First-principles data

Formula	Space group	Functional	Remark	net spin moment [μ_B/atom]
ZrZnBi$_2$	P6mm, hexagonal	r2SCAN+rVV10	-	0.00
W$_9$Se$_{13}$S$_{17}$	P1, triclinic	r2SCAN+rVV10	-	0.00
Y$_2$PtO$_5$	Immm, orthorhombic	DFT-r2SCAN	-	0.00
Y2Ti2O7	P21	DFT-r2SCAN	-	0.00
Mn4Al11	P-1	DFT-r2SCAN	-	0.14
KFeO$_2$	P31c, trigonal	DFT-r2SCAN	-	0.00
ZnHfRuO$_6$	P4$_2$nm, tetragonal	DFT-r2SCAN	the magnetic order is undecided	0.00
AgSbTe	P$\bar{1}$, triclinic	r2SCAN+rVV10	-	0.00
FePtInO$_5$	Cc, monoclinic	r2SCAN+U	-	0.00
Zn$_3$InSi	Pm, monoclinic	DFT-r2SCAN	-	0.00
MgVP$_2$O$_6$N	C2, monoclinic	r2SCAN+U	the magnetic order is undecided	0.18
CsAgF$_6$	P4$_2$/mcm, tetragonal	DFT-r2SCAN	-	0.00
La2Sc3Ni5	P63/mmc	DFT-r2SCAN	-	0.02
beta-V2O5	P21/m	r2SCAN+U	-	0.00
NiCoTe$_3$	Imma, orthorhombic	r2SCAN+rVV10	-	0.00
Cu$_3$InO$_3$	P2/c, monoclinic	DFT-r2SCAN	-	0.00
LaSc$_3$O$_6$	P2$_1$2$_1$2$_1$, orthorhombic	DFT-r2SCAN	-	0.00
AlTiS$_3$	I4$_1$/amd, tetragonal	r2SCAN+rVV10	the magnetic order is undecided	0.00
Mn$_2$Zn$_3$Sb$_4$	P$\bar{4}$m2, tetragonal	r2SCAN+rVV10	-	0.00
CoGa$_6$O	P$\bar{1}$, triclinic	DFT-r2SCAN	-	0.00
SrFe$_5$OsO$_{11}$	P6$_3$mc, hexagonal	r2SCAN+U	-	0.67
Nb$_2$Mn$_3$Be	P6$_3$/mmc, hexagonal	DFT-r2SCAN	-	0.00
BaNi$_2$SiO$_6$	R$\bar{3}$m, rhombohedral	r2SCAN+U	the magnetic order is undecided	0.04
LiNbMoB$_6$	P6$_3$/mmc, hexagonal	DFT-r2SCAN	-	0.00